α-cristobalite SiO2(101) slab with 4.9 single Si–OH groups per square nanometer of surface, reaction O-SiCl3* + H2O2 → O-SiCl2(OOH)* + HCl (co-reactant's ligand exchange; following O-H* + SiCl4 → O-SiCl3* + HCl; the grafted Si is bonded to one O of the surface), in-plane supercell area of 1.63 nm² by RPBE//r2SCAN+rVV10 (remark: r2SCAN+rVV10 missed its lab check on barriers) -> activation barrier (from the adsorbed state) 1.14 eV, transition-state energy (relative to the separated reactants) 1.03 eV, reverse barrier (from the adsorbed products) 1.03 eV